Computed values

Within DFT (r2SCAN), ordered Hf0.5Ti0.5O2 (space group Pmc21) (under biaxial strain of +0.75% in the (100) plane) is found to have a CBM effective mass of 1.62 m0.
Within DFT (r2SCAN), CdSnO3 (cadmium metastannate) (space group C2/m) (uniaxial strain ε = +2.4% along [010]) is found to have a CBM effective mass of 0.21 m0.
BaPbSn2O6 (space group P4/mmm) (P = 10 GPa) was studied in TPSS, where its CBM effective mass equals 0.27 m0.
ordered CuGa0.5Al0.5S2 (space group I-4) (under biaxial strain of +1.5% in the (001) plane) was studied in vdW-DF2, where its CBM effective mass equals 0.17 m0.